Computed values

Calculations on an aluminum atom occupying an arsenic lattice site in Ni7GaAs2 (I4/mmm, tetragonal) (substituted fraction x = 1/10) with MACE-MPA-0 (machine-learned potential) yield an energy of substitution of 0.23 eV.